According to PET-OMat-S+D3(BJ) (machine-learned potential), Li5PH2 in #123 (remark: without LO-TO splitting) has a highest phonon wavenumber at q = 0 (without LO–TO splitting) of 928 cm⁻¹.

At the PET-MAD-S 1.6 (machine-learned potential) level, rocksalt RbH in #225 (-0.75% biaxial strain in the (001) plane) (remark: without LO-TO splitting) shows a highest phonon wavenumber at q = 0 (without LO–TO splitting) of 462 cm⁻¹.